At the PBE level, HfSi3O8 (P2) (-0.75% biaxial strain in the (001) plane) shows a longest O bond length in the first coordination shell of 2.025 Å and a (001) out-of-plane strain of 0.480 %. According to LDA, orthorhombic perovskite barium titanium oxide ((001) plane strained biaxially by +2%) has a longest O bond length in the first coordination shell of 2.122 Å and a (001) out-of-plane strain of -0.980 %. At the PBE level, ZrO2 (Pca21) (+3% biaxial strain in the (100) plane) shows a longest O bond length in the first coordination shell of 2.334 Å and a (100) out-of-plane strain of -1.971 %. At the PBEsol level, ScBiO3 (Cc) ((100) plane strained biaxially by -1.2%) shows a longest O bond length in the first coordination shell of 2.438 Å and a (100) out-of-plane strain of 0.784 %. At the PBEsol level, ordered Cd0.5Zn0.5WO4 (P2) ((001) plane strained biaxially by -2%) shows a longest O bond length in the first coordination shell of 2.409 Å and a (001) out-of-plane strain of 1.796 %. According to PBEsol, Ca2FeMoO6 double perovskite ((010) plane strained biaxially by +3%) (remark: doubtful) has a longest O bond length in the first coordination shell of 1.972 Å and a (010) out-of-plane strain of -3.010 %. According to PBEsol, TiRuO4 (Pmn2_1) (ε_[001] = -0.75%, uniaxial) has a longest O bond length in the first coordination shell of 1.985 Å and a mean transverse strain ε_trans of 0.323 %. At the LDA level, ordered Zr0.25Ti0.75O2 (C2/m) (pressure: 6 GPa) shows a longest O bond length in the first coordination shell of 2.054 Å and a volumetric change of -2.407 %. At the PBE level, KNbO3 (Amm2) (-1% uniaxial strain along [100]) shows a longest O bond length in the first coordination shell of 1.991 Å and a mean transverse strain ε_trans of 0.469 %. At the PBE level, TiVP4O14 (P1) ((001) plane strained biaxially by +2%) shows a longest O bond length in the first coordination shell of 1.630 Å and a (001) out-of-plane strain of -1.634 %. According to r2SCAN, GeSi2O6 (C222) ((100) plane strained biaxially by +1.2%) has a longest O bond length in the first coordination shell of 1.729 Å and a (100) out-of-plane strain of -1.175 %. At the PBE level, Si2P2O (Cmc2_1) ((001) plane strained biaxially by +2%) shows a longest O bond length in the first coordination shell of 1.688 Å and a (001) out-of-plane strain of -0.325 %. At the r2SCAN level, BaCa2Ti3O9 (Cmmm) (at 3 GPa) shows a longest O bond length in the first coordination shell of 1.961 Å and a volumetric change of -1.526 %. According to PBEsol, Ge2N2O (Cmc2_1) ((100) plane strained biaxially by -2.4%) has a longest O bond length in the first coordination shell of 1.781 Å and a (100) out-of-plane strain of 0.979 %. At the PBEsol level, monoclinic aluminium niobate (C2/m) (ε_[001] = +1%, uniaxial) shows a longest O bond length in the first coordination shell of 2.189 Å and a mean transverse strain ε_trans of -0.289 %. According to LDA, Ta2O5 (Cmmm) (+0.8% biaxial strain in the (001) plane) has a longest O bond length in the first coordination shell of 2.196 Å and a (001) out-of-plane strain of -0.084 %. At the PBEsol level, ordered Sn0.5Ge0.25Si0.25O2 (C2) (ε_[100] = -1.5%, uniaxial) shows a longest O bond length in the first coordination shell of 1.968 Å. According to PBE, ordered W0.75Mo0.25O3 (Pmm2) (ε_[010] = -1.2%, uniaxial) has a longest O bond length in the first coordination shell of 1.910 Å and a mean transverse strain ε_trans of 0.469 %. According to PBE, SnGeO4 (Cmmm) (+1.5% biaxial strain in the (010) plane) has a longest O bond length in the first coordination shell of 2.103 Å and a (010) out-of-plane strain of -0.337 %. At the r2SCAN level, ZnInAlO4 (Imma) (ε_[010] = -4.5%, uniaxial) shows a longest O bond length in the first coordination shell of 2.169 Å and a mean transverse strain ε_trans of 1.317 %. At the r2SCAN level, κ-aluminium oxide ((001) plane strained biaxially by +2%) shows a longest O bond length in the first coordination shell of 2.233 Å and a (001) out-of-plane strain of -1.349 %. According to PBEsol, Sr2LaNbO6 (Pmm2) (-3% biaxial strain in the (001) plane) has a longest O bond length in the first coordination shell of 2.345 Å and a (001) out-of-plane strain of 3.450 %. At the PBE level, gallium orthovanadate (Pmc2_1) ((001) plane strained biaxially by -3%) shows a longest O bond length in the first coordination shell of 1.963 Å and a (001) out-of-plane strain of 3.067 %. According to PBE, titania-II ((100) plane strained biaxially by -1.5%) has a longest O bond length in the first coordination shell of 2.112 Å and a (100) out-of-plane strain of 1.533 %.